Computed values

Bi2In2Sb2Te9 (space group Cm) was studied in r²SCAN+D3(BJ), where its formation energy equals -0.26 eV per atom.
Within DFT (PBEsol), monoclinic ordered FrBr0.4I0.6 (space group C2/m, #12) is found to have a formation energy of -1.69 eV per atom.
Within DFT (PBEsol), tetragonal AlPt2CaGe (space group P4/nmm, #129) is found to have a formation energy of -0.92 eV per atom.
tetragonal AlIn4P4As (space group I-4m2, #119) was studied in PET-OMat-S (machine-learned potential), where its formation energy equals -0.29 eV per atom.
Within r2SCAN meta-GGA, tetragonal AlZr4 (space group I4/m, #87) is found to have a formation energy of -0.19 eV per atom.
Within r²SCAN+D3(BJ), tetragonal AgMgCa4 (space group P4/mmm, #123) is found to have a formation energy of -0.11 eV per atom.
Within r2SCAN meta-GGA, rhombohedral AgYOSe (space group R-3m, #166) is found to have a formation energy of -2.11 eV per atom.
Within r²SCAN+D3(BJ), an ultrathin sheet of rhombohedral InSbO3 (space group R-3, #148) (number of layers: 1) is found to have a formation energy of -1.61 eV per atom.
hexagonal InV4C2As (space group P-6m2, #187) was studied in r2SCAN meta-GGA, where its formation energy equals -0.56 eV per atom.
Within r2SCAN meta-GGA, tetragonal VSc2AsO8 (space group I-4m2, #119) is found to have a formation energy of -2.84 eV per atom.
Within HSE06 hybrid DFT, PtPb2 (space group I4/mcm) (remark: doubtful: it includes the strain energy of another functional's geometry) is found to have a formation energy of -0.23 eV per atom.
YScIn2N4 (space group C2/m) was studied in MS1 (remark: doubtful: it includes the strain energy of another functional's geometry), where its formation energy equals -0.78 eV per atom.
orthorhombic Co2TaB4 (space group Immm, #71) was studied in HSE06 hybrid DFT (remark: doubtful: it includes the strain energy of another functional's geometry), where its formation energy equals -0.40 eV per atom.
Within r2SCAN meta-GGA, Hf2TaNbCr2N6 (space group C2) (remark: doubtful) is found to have a formation energy of -1.24 eV per atom.
HfZrTiPtAu2Al3 (space group Pm) was studied in LAK (remark: doubtful: it includes the strain energy of another functional's geometry), where its formation energy equals -0.76 eV per atom.
Within r2SCAN meta-GGA, La4AuAg2Ga (space group R-3m) is found to have a formation energy of -0.51 eV per atom.
Within HSE06+D3(BJ), an ultrathin sheet of tetragonal NbTiSe (space group P4/nmm, #129) (number of layers: 1) (remark: doubtful: it includes the strain energy of another functional's geometry) is found to have a formation energy of -0.72 eV per atom.
tetragonal InRh4Mg5 (space group P4/mmm, #123) was studied in BEEF-vdW (remark: doubtful: it includes the strain energy of another functional's geometry), where its formation energy equals -0.42 eV per atom.
hexagonal ScCsS2 (space group P6_3/mmc, #194) was studied in DFT (PBEsol), where its formation energy equals -1.78 eV per atom.
tetragonal InAlLa4O (space group I4mm, #107) was studied in SevenNet-0 (machine-learned potential), where its formation energy equals -1.10 eV per atom.
orthorhombic GaPd5Pt6 (space group Immm, #71) was studied in DFT (PBEsol), where its formation energy equals -0.18 eV per atom.
Sr2BiSbO2S3 (space group Cm) was studied in BLYP (remark: doubtful: it includes the strain energy of another functional's geometry), where its formation energy equals -1.57 eV per atom.
Experimentally, ZnCu3 (phase not stated) has a formation enthalpy of -30.1 kJ/mol (298 K). Within r2SCAN meta-GGA, cubic ZnCu3 (space group Pm-3m, #221) is found to have a formation energy of -0.07 eV per atom.
Within HSE06 hybrid DFT, tetragonal Ru2MnMo2Ta (space group I4/mmm, #139) (remark: doubtful: it includes the strain energy of another functional's geometry) is found to have a formation energy of 0.26 eV per atom.
Within rev-vdW-DF2, orthorhombic Zr4N4BrClI2 (space group Fmm2, #42) is found to have a formation energy of -1.79 eV per atom.
Within r²SCAN+D3(BJ), monoclinic MgB2F8 (space group C2/m, #12) is found to have a formation energy of -3.30 eV per atom.
hexagonal Al5Nb12SiC6 (space group P-62m, #189) was studied in MACE-MPA-0 (machine-learned potential), where its formation energy equals -0.56 eV per atom.
rhombohedral NbRbCl6 (space group R-3m, #166) was studied in MS-B86bl (remark: doubtful: it includes the strain energy of another functional's geometry), where its formation energy equals -1.43 eV per atom.
hexagonal BiAgBa (space group P-6m2, #187) was studied in DFT-LDA (remark: doubtful: it includes the strain energy of another functional's geometry), where its formation energy equals -0.63 eV per atom.
cubic MoKCs2Br6 (space group Fm-3m, #225) was studied in revTPSS (remark: doubtful: it includes the strain energy of another functional's geometry), where its formation energy equals -1.41 eV per atom.
monoclinic Sn4Au2Sr3 (space group C2/m, #12) was studied in r2SCAN meta-GGA, where its formation energy equals -0.70 eV per atom.
Within DFT (PBEsol), monoclinic Ru2CaSO5 (space group Cm, #8) is found to have a formation energy of -1.32 eV per atom.